Calculated properties

RPBE predicts that the Ru(0001)/Ti(0001) coincidence interface with a solute Co atom (areal solute density 1/1.01 nm⁻², commensurate 16:13 surface cells, θ = 13.9°, ε(Ti) = 2.2%, 2.2%) (remark: the same calculation in r2SCAN missed its lab check; an idealized interface, with no sites tried inside the Ti; the conductor would break within itself first) has a Rice-Wang change in the work of separation per solute atom (negative if embrittling) (solute on the Ru fracture surface) of 0.25 eV.
RPBE ΔSCF on r2SCAN+rVV10 geometries predicts that a clean (001)-oriented C54 TiSi2 surface (remark: its lab check passed, but had no case like this; the thin slab distorts; the surface is metastable, as it has a lower form; its calibration, in a metal, may not carry over) has a core-level Ti 2p3/2 binding energy (interior line, in the bulk, from the Fermi level, calibrated to one measured line) of 453.39 eV.
r2SCAN+rVV10 gives the reaction RuCpEt(CO)2 → Ru(C5H5)Et(CO)* + CO (RuCpEt(CO)2 = dicarbonyl(cyclopentadienyl)(ethyl)ruthenium) at a full inhibitor layer of acetic acid (bound by AcOH + NH2* → C2H3O2* + NH3; 4.3 per nm²) on amorphous Si3N4 with 4.3 NH2 and 4.3 NH per nm² (1.16 nm² cell) (remark: not checked against measurements; its edge-sharing tetrahedra may be unusually reactive; one patch of a glass that a learned potential made; the slab has a lower form) a reaction energy (from the separated reactants to the adsorbed products) of 2.22 eV and a reaction energy (from the separated reactants to the separated products) of 2.26 eV.
CCSD(T)//ωB97X-D3(BJ) gives gaseous PdI (name: palladium monoiodide) (remark: not checked against measurements; includes a large, rough spin-orbit shift) a vertical ionization energy of 8.68 eV and an adiabatic electron affinity of 2.32 eV.
rev-vdW-DF2 gives the band of the Si-H stretch of SiH bonded to Ge and two Si (one mode per cell) at the reacting site before the step GeH3* → GeH* + H2(g) (at two bonded surface atoms (Ge-GeH3 and Ge-H)) on H-terminated Si(110) (apart from the reaction site) (A_cell = 1.3 nm²) a harmonic wavenumber of 2073 cm-1.
rev-vdW-DF2 predicts that atomic H adsorbed on Co/Si-terminated CoSi(100) precovered with 16.2 Si per nm² (1.17 nm² cell) (remark: this method missed its lab check on clean surfaces; the surface itself rearranges; the layer rearranges into a lower form than its reference; the layer is metastable) has a formation energy (against H2(g)) of -0.88 eV and a change in adsorption energy from the clean surface (positive if weaker) of -0.66 eV.
r2SCAN-D4//ωB97X-D3(BJ) gives the gas-phase dissociative ionization e⁻ + MoOCl(OtBu) → MoCl(OtBu)⁺ + O + 2 e⁻ (remark: not checked against measurements) a thermochemical threshold energy at 0 K of 13.85 eV.
r2SCAN ΔSCF on r2SCAN+rVV10 geometries predicts that an O atom (in C2H5O; bonded to C, and to 3 Ta of the surface) of reacted EtOH (split into C2H5O (on Ta) and H (on Ta)) on bare Ta(110) (coverage 0.81 per nm²) (remark: other products may be lower) has a core-level O 1s binding energy (from the Fermi level, calibrated to one measured line) of 532.29 eV.